First-principles data

FeNiP (space group P4/nmm), (111) surface
functional: r2SCAN
F adsorption energy (r2SCAN): -0.49 eV

Hf8CN4 (space group R-3m), (01-12) surface
functional: r2SCAN
F adsorption energy (r2SCAN): -2.74 eV

Ti$_3$SnC(010) (space group Cmcm)
functional: r2SCAN
F adsorption energy (r2SCAN): -2.30 eV

Zr$_{13}$Nb$_6$C$_{18}$O$_2$(0001) (space group R$\bar{3}$m)
functional: r2SCAN
F adsorption energy (r2SCAN): -3.04 eV